rev-vdW-DF2 predicts that rutile MgF2 (P42/mnm) has a formation energy from the elements of -3.68 eV/atom. Experimentally, it has a formation enthalpy of -1113 kJ/mol (298 K).